DFT results

Sc4In2O (001) in I4/mmm, no. 139, slab thickness = 7.5 Å | GGA-PBEsol | E_vac − E_F 3.60 eV
NbW2S3Se3 in P3m1, no. 156, vanadium substitutional on Nb, substitution level 1/4 | rVV10 | D(E) averaged from about 0.4 eV below to about 0.4 eV above E_F 0.230 states/eV per atom | degree of spin polarisation around E_F -0.75 % | total spin moment per cell 2.281 Bohr magnetons | largest on-site spin moment 1.054 Bohr magnetons
Mn2CoSi in Pmmm, no. 47, Sb substitutional on Si, substitution level 1/8 | GGA-PBEsol | energy of substitution 2.35 eV
Sr3MgP in Pm-3m, Sb substituting for P, 1 in 8 | r2SCAN+SOC | D(E) averaged from about 0.4 eV below to about 0.4 eV above E_F 0.816 states/eV per atom
Ga6AlN3P4 in R3m, no. 160, neutral N-on-P antisite (site 2 of 4), 56 atoms per supercell, pure elements as reference | r²SCAN | defect formation energy 0.00 eV
La3Pd3Ge, (010) film, about 9 Å thick (on the ordered crystal's own axes), with Y for the outermost La | HSE | E_vac − E_F 3.41 eV
ordered Ba2As0.5P0.5 (101) in P4/mmm, no. 123, slab thickness = 8.8 Å | GGA-PBEsol | γ_surf 0.37 J/m²
quartz-type germanium dioxide (10-11), slab thickness = 10.3 Å | MACE-MPA-0 (machine-learned potential) | γ_surf 1.18 J/m²
CaPtPdGa2 in P4/nmm, (100) surface, 4.1 Å film | v2-sregTM | D(E) averaged from about 0.2 eV below to about 0.2 eV above E_F 0.461 states/eV per atom
chalcopyrite copper indium telluride, Ni substitutional on Cu, substitution level 1/10 | r²SCAN | energy of substitution 0.56 eV
Ir4P5N3 in P1, no. 1 | TPSS (remark: doubtful: the gap is so narrow that the bands may be inverted) | electron effective mass 1.48 m0
SrPt2CuGa in I-4m2, no. 119 | PBEsol+SOC | volume per atom 18.9 Å^3/atom
Sr2Au2Sb in C2/m, no. 12, neutral Sb vacancy, 30-atom simulation cell | HSE | D(E) averaged from about 0.4 eV below to about 0.4 eV above E_F 0.330 states/eV per atom
Zr6N2O in Pnnm, no. 58 | vdW-DF2 | D(E) averaged from about 0.4 eV below to about 0.4 eV above E_F 0.721 states/eV per atom
Ta2AlC MAX phase in P63/mmc, Li substituting for Ta, 1 in 16 | LDA (remark: doubtful: it includes the strain energy of another functional's geometry) | energy of substitution 1.69 eV
lutetium monosilicide in P2_1/m, no. 11 | PET-MAD-S 1.6 (machine-learned potential) | volume per atom 19.7 Å^3/atom
RhCu2Zn5 in C2/m, no. 12, neutral Zn-on-Rh antisite, 32 atoms per supercell, pure elements as reference | PET-OMAD-S (machine-learned potential) | defect formation energy 1.44 eV
niobium gallium carbide MAX phase, Fe substitutional on Ga, 25% Fe doping | GGA-PBEsol | D(E) averaged from about 0.4 eV below to about 0.4 eV above E_F 0.453 states/eV per atom | degree of spin polarisation around E_F -2.65 % | total spin moment per cell 1.073 Bohr magnetons | largest on-site spin moment 1.341 Bohr magnetons
CoAu2Cu3Sn6 in P3m1, neutral Au vacancy (next to 1 Co, 1 Cu and 6 Sn), 36-atom cell | HISS | D(E) averaged from about 0.4 eV below to about 0.4 eV above E_F 0.325 states/eV per atom
PtAgBi2 (10-10) in P-3m1, no. 164, slab thickness = 11.5 Å | r²SCAN | E_vac − E_F 4.14 eV
Fe3CoSi4 in R3, Au substituting for Fe, 1 in 12 | GGA-PBEsol | lattice parameter a 6.287 Å | c lattice constant 7.712 Å | mean distance between the dopant and its 13 nearest neighbours 2.626 Å | ΔV/V (per-atom volumes) 2.778 %
RhPd2Pt6 in Immm, no. 71 | vdW-DF-C09 | D(E) averaged from about 0.4 eV below to about 0.4 eV above E_F 1.643 states/eV per atom
PtNiO2 in R-3m, (11-20) surface, 4.3 Å film | GGA-PBEsol (remark: not the ground state) | calculated E_g 0.00 eV
Sc2S2Se in Immm, P substituting for Se, 1 in 7 | r²SCAN (remark: doubtful) | largest on-site spin moment 0.560 Bohr magnetons
PtAl3 in Cmcm, no. 63, neutral Pt vacancy, 32-atom simulation cell | MS-B86bl | D(E) averaged from about 0.4 eV below to about 0.4 eV above E_F 0.287 states/eV per atom
TiRhAs (10-10) in P-62m, no. 189, slab thickness = 11.1 Å | r²SCAN | average distance from each atom to its closest neighbor 2.496 Å | geometric slab thickness excluding atomic radii 9.696 Å | shortest interatomic distance d_min 2.411 Å
ordered W0.25Mo0.75Fe2 in P3m1, no. 156, neutral Fe vacancy (site 1 of 4), 36-atom simulation cell | GGA-PBEsol (remark: doubtful) | D(E) averaged from about 0.4 eV below to about 0.4 eV above E_F 1.218 states/eV per atom | degree of spin polarisation around E_F 10.44 % | largest on-site spin moment 1.515 Bohr magnetons
Cd5CuZnSTe6 in P1, no. 1, dopants on mutually distant sites | AM05 | calculated widest DOS gap near the Fermi level E_F 0.509 eV | calculated HOMO-LUMO energy gap ΔE_HL 0.000 eV
Hf6CN5 in C2/m, no. 12 | GGA-PBEsol | D(E) averaged from about 0.4 eV below to about 0.4 eV above E_F 0.266 states/eV per atom
MnAuAg (110) in I4mm, no. 107, slab thickness = 7.1 Å | LDA | E_vac − E_F 4.72 eV
CuInSn2 (110) in P4/mmm, no. 123, slab thickness = 11.3 Å | HSE | E_vac − E_F 4.11 eV
ZrTa2Ir9 in P4/mmm, no. 123, neutral Ta vacancy, 24 atoms per supercell, pure elements as reference | GGA-PBEsol | defect formation energy 5.77 eV